DFT results

1. Ge1 O2 (0 0 1) surface [C2/m], 10.6 Å thick film: HISS electron affinity 4.74 eV
2. Bi1 Ca1 Cu1 (1 1 0) surface [F-43m], 7.0 Å thick film: r2SCAN electron affinity 3.43 eV
3. F1 O3 Se1 Y1 (0 0 1) surface [P21/c], 10.6 Å thick film: LDA electron affinity 3.70 eV
4. Cl1 O1 Sc1 [Pmmn], ultrathin sheet, layer count 3: SG4 electron affinity 3.91 eV
5. HgZn2S2Se [P3m1], (11-20) surface, 4.0 Å film: LDA electron affinity 3.83 eV
6. Cl3 Co1 [C2/m], ultrathin sheet, 1-layer: HSE06 electron affinity 4.77 eV
7. O3 Pb1 Sn1 (1 0 0) surface [C2/m], 12.5 Å thick film: r2SCAN electron affinity 4.28 eV
8. Mg1 S1 Se1 Zn1 (11-20) surface [R3m], 4.0 Å thick film: HSE06@PBE electron affinity 2.98 eV
9. Ag1 O1 Se1 Y1 (11-20) surface [R-3m], 5.9 Å thick film: HISS (remark: doubtful: the cells may differ in a second way, such as a distortion that only some of them made, so their differences needn't come from the stated change) electron affinity 2.94 eV
10. Br4 Cs2 Mg1 (1 0 0) surface [I4/mmm], 8.0 Å thick film: PBEsol electron affinity 2.08 eV
11. Mg1 S2 Zn1 (0 1 0) surface [Pnma], 3.7 Å thick film: r2SCAN (remark: doubtful: the cells may differ in a second way, such as a distortion that only some of them made, so their differences needn't come from the stated change) electron affinity 2.89 eV
12. Ba1 In2 Te4 (1 0 0) surface [I422], 12.7 Å thick film: LDA electron affinity 4.42 eV
13. perovskite CaHfS3 (1 0 0) surface, 7.0 Å thick film: HSEsol electron affinity 3.67 eV
14. Sr3SiO [Pnma], (001) surface, 7.0 Å film: HSE06 electron affinity 1.60 eV
15. RbHS [Cmcm], (100) surface, 4.9 Å film: r2SCAN electron affinity 1.03 eV
16. Hf1 S2 Se2 Zr1 [P21/m], ultrathin sheet, layer count 4: LDA (remark: doubtful: the k-points may have missed a band edge, or a crossing of bands) electron affinity 5.48 eV
17. Ge1 Li2 Ra1 Se4 (1 0 0) surface [I-42m], 10.5 Å thick film: N12-SX electron affinity 3.47 eV
18. stannite Cu2CdGeS4 (1 0 0) surface, 10.9 Å thick film: r2SCAN electron affinity 5.00 eV
19. As1 B4 P2 Sb1 (0 1 0) surface [Cm], 6.7 Å thick film: HSE06 electron affinity 4.62 eV
20. YAgSSe [R-3m], (10-11) surface, 11.2 Å film: r2SCAN+D3(BJ) electron affinity 3.70 eV
21. scheelite-type BaMoO4 (0 0 1) surface [I41/a], 12.6 Å thick film: v2-sregTM electron affinity 2.78 eV
22. Br2 Cl4 Cs2 Te1 (1 0 0) surface [I4/mmm], 11.3 Å thick film: TASK electron affinity 3.25 eV
23. Tl2ZnF4 [I4/mmm], (100) surface, 4.1 Å film: PBEsol electron affinity 2.40 eV
24. Bi2 O2 S1 (1 0 0) surface [Pnnm], 5.7 Å thick film: r2SCAN electron affinity 3.91 eV
25. Al3 Ga2 N5 (0 0 1) surface [I4/mmm], 10.3 Å thick film: HSE03 electron affinity 1.81 eV
26. Cd1 Na2 S4 Sn1 (1 0 0) surface [I-4], 12.9 Å thick film: r2SCAN electron affinity 3.84 eV
27. Br2 F1 Y1, neutral F-site vacancy (V_F) in a sheet, 36 atoms per supercell: PBEsol electron affinity 3.71 eV
28. Br5 In1 Na4 (1 1 0) surface [I4/m], 13.5 Å thick film: r2SCAN+rVV10 electron affinity 1.42 eV
29. S1 Sb2 Se1 Te1 [C2/m], ultrathin sheet, layer count 2: TM electron affinity 4.65 eV
30. As1 Ba2 Mg1 Sb1, slab model of the (100) surface, ~10 Å thick, indexed on the ordered crystal's axes, outermost Ba replaced by Ca: PBEsol electron affinity 2.95 eV
31. Br3 Rh1, substitutional Te impurity at the Br site (Te_Br) in a sheet, substituted fraction x = 1/24: r2SCAN (remark: doubtful) electron affinity 5.32 eV
32. Cs1 K1 Na1 P1 (10-10) surface [P-3m1], 4.5 Å thick film: HSE06 electron affinity 1.62 eV